Simulation summary

rhombohedral PtAg2F6 in R-3, #148
functional: r²SCAN+rVV10
mean Bader atomic volume of silver: 18.5 Å^3
mean Bader atomic volume of platinum: 11.9 Å^3
mean Bader atomic volume of fluorine: 12.2 Å^3

triclinic C28H40NiO2P2 in P-1, #2
functional: r²SCAN+rVV10
mean Bader atomic volume of nickel: 13.9 Å^3
mean Bader atomic volume of hydrogen: 7.1 Å^3
mean Bader atomic volume of carbon: 10.7 Å^3
mean Bader atomic volume of phosphorus: 9.9 Å^3
mean Bader atomic volume of oxygen: 16.0 Å^3

Y8C3O2 in C2/m
functional: DFT-r2SCAN
mean Bader atomic volume of yttrium: 18.2 Å^3
mean Bader atomic volume of carbon: 20.4 Å^3
mean Bader atomic volume of oxygen: 15.0 Å^3

BiNb3O9 in P21/m
functional: DFT-r2SCAN
mean Bader atomic volume of bismuth: 16.8 Å^3
mean Bader atomic volume of niobium: 9.1 Å^3
mean Bader atomic volume of oxygen: 13.7 Å^3

monoclinic FeCuAgO4 in C2/m, #12
functional: r²SCAN+U
mean Bader atomic volume of silver: 17.4 Å^3
mean Bader atomic volume of copper: 9.6 Å^3
mean Bader atomic volume of iron: 7.3 Å^3
mean Bader atomic volume of oxygen: 11.9 Å^3

Rb3PaF8 in I4/mmm
functional: DFT-r2SCAN
mean Bader atomic volume of rubidium: 25.4 Å^3
mean Bader atomic volume of protactinium: 14.9 Å^3
mean Bader atomic volume of fluorine: 15.9 Å^3

orthorhombic In5Pt3Ba2 in Ibam, #72
functional: DFT-r2SCAN
mean Bader atomic volume of barium: 27.0 Å^3
mean Bader atomic volume of platinum: 29.3 Å^3
mean Bader atomic volume of indium: 23.5 Å^3

monoclinic Al14Ca11O32 in C2, #5
functional: DFT-r2SCAN
mean Bader atomic volume of calcium: 13.1 Å^3
mean Bader atomic volume of aluminum: 3.6 Å^3
mean Bader atomic volume of oxygen: 19.2 Å^3

LaMn2Al10 in Cmcm
functional: DFT-r2SCAN
mean Bader atomic volume of lanthanum: 21.6 Å^3
mean Bader atomic volume of manganese: 19.8 Å^3
mean Bader atomic volume of aluminum: 15.6 Å^3

CoW(PO4)2 in P21/m
functional: r²SCAN+U
mean Bader atomic volume of cobalt: 9.9 Å^3
mean Bader atomic volume of tungsten: 11.7 Å^3
mean Bader atomic volume of phosphorus: 2.8 Å^3
mean Bader atomic volume of oxygen: 14.4 Å^3

Ca3RhSn in Fmmm
functional: DFT-r2SCAN
mean Bader atomic volume of calcium: 15.7 Å^3
mean Bader atomic volume of rhodium: 37.9 Å^3
mean Bader atomic volume of tin: 47.3 Å^3

tetragonal AlCo2Nb2 in P4/mbm, #127
functional: DFT-r2SCAN
mean Bader atomic volume of niobium: 14.2 Å^3
mean Bader atomic volume of cobalt: 15.8 Å^3
mean Bader atomic volume of aluminum: 12.5 Å^3

orthorhombic Ga3IrHf3 in Cmcm, #63
functional: DFT-r2SCAN
mean Bader atomic volume of hafnium: 15.3 Å^3
mean Bader atomic volume of iridium: 23.7 Å^3
mean Bader atomic volume of gallium: 17.8 Å^3

monoclinic SnCdAg2Se4 in Pm, #6
functional: r²SCAN+rVV10
mean Bader atomic volume of silver: 24.1 Å^3
mean Bader atomic volume of cadmium: 21.6 Å^3
mean Bader atomic volume of tin: 22.5 Å^3
mean Bader atomic volume of selenium: 32.3 Å^3

TiZnSn in Amm2
functional: DFT-r2SCAN
mean Bader atomic volume of titanium: 12.4 Å^3
mean Bader atomic volume of zinc: 16.6 Å^3
mean Bader atomic volume of tin: 24.1 Å^3

Rb2CuPu3O12 in P-1
functional: r²SCAN+U
mean Bader atomic volume of rubidium: 30.3 Å^3
mean Bader atomic volume of copper: 9.1 Å^3
mean Bader atomic volume of plutonium: 13.7 Å^3
mean Bader atomic volume of oxygen: 16.1 Å^3